First-principles data

With DFT-HSE06, we obtain for MnFeTi2O6 in R3 (at 4.5 GPa) a total magnetic moment per atom of 0.10 μ_B/atom.
With DFT-PBEsol, we obtain for TlAg$_2$PS$_4$ in I-42m a ΔH$_f$ of -0.27 eV/atom.
Calculations on ZrMoS$_4$ in P-6m2 with GFN1-xTB (tight binding) (remark: doubtful: it relaxed to a cell whose proportions differ from the given one's by over 8%) yield a calculated minimum direct band gap of 0.807 eV.
Calculations on hcp Zn with DFT-PBEsol yield a bulk elastic modulus of 85 GPa. As measured, Zn (P63/mmc) has a bulk modulus of 70 GPa (treated as isotropic).